Calculated properties

r2SCAN meta-GGA predicts that CdHgZn4S6 (space group P3m1) (remark: without LO-TO splitting) has a top zone-centre optical mode of 337 1/cm.

r2SCAN meta-GGA predicts that BeAg2SnO4 (space group I-4) (in the BeAg2GeO4 lattice) has a mean nearest-neighbour distance of 1.814 Å and an average of the 4 shortest interatomic distances from the Sn site of 1.931 Å.

DFT (PBEsol) predicts that Y4Te3SeS3 (space group C2) (remark: doubtful) has a hole conductivity effective mass (directional harmonic mean) of 0.534 m_0.

MACE-MPA-0 (machine-learned potential) predicts that B5N2P2As (space group I-4m2) (uniaxially strained by -3% along [001]) has a volume of 10 Å^3/atom.

DFT-LDA gives ZnS (space group P3m1) (+2.4% biaxial strain in the (0001) plane, other dimensions held) a calculated lowest direct band-gap energy E_dir of 1.710 eV. As measured, unstrained ZnS (β, F-43m) has a band gap of 3.6 eV (0 K).

r2SCAN meta-GGA predicts that Hf3GeO8 (space group Immm) has a volume of 12 Å^3/atom.

DFT (PBEsol) predicts that SrCuGaN (space group P4/nmm) has a lowest zone-centre optic mode frequency (negative when imaginary) of 86.17 1/cm, a basal-plane resistivity due to electron-phonon scattering at 300 K of 18.16 μΩ cm, a c-axis electron-phonon resistivity at 300 K of 131.3 μΩ cm, an e-ph coupling constant of 0.420 and an electronic mean free path at T = 300 K of 9.323 nm.

DFT (PBEsol) gives NaPbTlBr6 (space group P312) a Debye temperature from elastic wave velocities of 100.5 K.